Calculated properties

tetragonal YFe₄As₂ (P4₂/mnm), (100) face, 10.7 Å thick; HISS; net moment 1.54 μB/atom
hexagonal BaMg₆Zn₄ (P-6m2); HSE06 hybrid DFT (remark: doubtful); density of states within about 0.4 eV of the Fermi level 0.336 states/eV per atom
tetragonal MgAl₂SnAs₄ (I-42m); r2SCAN+D3(BJ) (remark: doubtful: it includes the strain energy of another functional's geometry); energy of formation -0.49 eV/atom
hexagonal Fe₃Al₂Si (P6₃/mmc), neutral vacancy on the iron sublattice, cell size N_atoms = 36; HSE06 hybrid DFT; density of states within about 0.4 eV of the Fermi level 0.291 states/eV per atom; spin polarisation near the Fermi level -21.74 %; net spin moment of the cell 35.68 μB; largest spin moment on one atom 2.504 μB
Ti3Fe2Pd (P4/mmm); EAM (force field); volume 14.9 Å³/atom
orthorhombic Y₅InAl₂ (Fmmm), neutral vacancy on the indium sublattice, 32-atom cell, μ_i = μ_i(pure element); DFT-LDA (remark: doubtful: it includes the strain energy of another functional's geometry); defect formation energy 3.05 eV
hexagonal YMn₆Ge₆ (P6/mmm), (10-11) face, 3.9 Å thick; PBEsol+SOC; density of states within about 0.2 eV of the Fermi level 1.028 states/eV per atom; largest spin moment on one atom 3.500 μB; largest orbital moment on one atom, in size 0.016 μB
tetragonal ThOsSi₃ (I4mm), silicon-site germanium (5-fold site), Ge doping level: 16.7%; DFT-LDA; density of states within about 0.4 eV of the Fermi level 0.387 states/eV per atom
orthorhombic MgRhSi₂ (Cmcm); r2SCAN meta-GGA; energy of formation -0.52 eV/atom
tetragonal Nb₂WCrC₂ (P4mm); DFT (PBEsol); density of states within about 0.2 eV of the Fermi level 0.534 states/eV per atom; shear modulus (Hill average) 164.5 GPa; Young's modulus (Hill average) 415.6 GPa; elastic constant C11 489.5 GPa; elastic constant C12 219.0 GPa; elastic constant C13 170.8 GPa
tetragonal MnPt₉Sn₂ (P4/mmm), neutral vacancy on the tin sublattice, 24-atom cell, μ_i = μ_i(pure element); r2SCAN+rVV10 (remark: doubtful: it includes the strain energy of another functional's geometry); defect formation energy 2.99 eV
monoclinic Pd₇ZnAs₂Te₂ (C2/m), palladium-site platinum (6-fold site), 1 of 28 replaced; DFT (PBEsol); density of states within about 0.4 eV of the Fermi level 0.439 states/eV per atom